First-principles data

rev-vdW-DF2//r2SCAN+rVV10 predicts that the reaction O-[C4H12NSi]* + HfI4 → O-HfI3* + [C4H12NSi]I at a full inhibitor layer of bis(dimethylamino)dimethylsilane (bound by SiMe2(NMe2)2 + H* → SiC4H12N* + C2H7N; 2.1 per nm²), less one molecule per cell, on amorphous SiO2 with 4.1 OH per nm² (1.45 nm² cell) (remark: not checked against measurements; one patch of a glass that a learned potential made; the reference layer relaxed to a lower form; the slab has a lower form) has an E_TS − E(separated reactants) of 1.05 eV, an activation barrier from the adsorbed state of 1.57 eV, a ΔE_r for forming the adsorbed products from the non-interacting reactants of -0.13 eV and a ΔE_r for non-interacting reactants going to non-interacting products of 0.39 eV.